Calculated properties

Task: estimate the BLYP result for SrPbLa4O8 in Amm2.
Answer: hole eff. mass (directional harmonic avg.) 3.284 m_e

Q: What does PBEsol give for ZrSi2O6 in C222 (remark: doubtful)?
A: The hole eff. mass (directional harmonic avg.) is 1.943 m_e.

Task: estimate the PBEsol result for LaY3Al4O12 in Im-3m.
Answer: hole eff. mass (directional harmonic avg.) 0.768 m_e and max. Γ phonon freq. (computed cell) 804.1 cm⁻¹

Q: What does LDA give for ordered LiTa0.5Nb0.5O3 in Amm2?
A: The hole eff. mass (directional harmonic avg.) is 3.175 m_e.

Task: estimate the PBEsol result for ordered Ga0.875Al0.125Sb0.125P0.25As0.625 in Pm (remark: doubtful: the gap is so narrow that the bands may be inverted).
Answer: hole eff. mass (directional harmonic avg.) 0.103 m_e

Task: estimate the LDA result for Sc3InGaN5 in R3m.
Answer: hole eff. mass (directional harmonic avg.) 0.595 m_e, modulus of rigidity (Hill average) 118.1 GPa, Young's modulus (Voigt–Reuss–Hill average) 301.0 GPa, max. Γ phonon freq. (computed cell) 656.5 cm⁻¹, excess enthalpy over a mechanical mixture of R-3m Sc3In2N5 and R-3m Sc3Ga2N5 10.97 meV/atom and Hill-averaged Poisson ratio 0.275

Task: estimate the r2SCAN result for Ta4Nb2O15 in Cm.
Answer: hole eff. mass (directional harmonic avg.) 2.013 m_e and excess enthalpy over a mechanical mixture of Cm Ta2O5 and Cm Nb2O5 2.784 meV/atom

Task: estimate the r2SCAN+D3(BJ) result for WSeTe in P63mc.
Answer: hole eff. mass (directional harmonic avg.) 0.931 m_e